Calculated properties

Q: What does r²SCAN+rVV10 give for Pm-3m MgAg(100) deposited on F-43m GaSb(110) (remark: this method failed a lab check: work of separation)?
A: The interfacial work of separation is 1.22 J/m^2.

Task: estimate the r²SCAN+rVV10 result for Au(001) on MoSi-ended Mo3Si(001) (A15 structure).
Answer: interfacial work of separation 2.98 J/m^2, Wad (capped at 2γ_metal) 2.79 J/m^2, Young–Dupré contact angle 0 deg and film–substrate separation 2.13 Å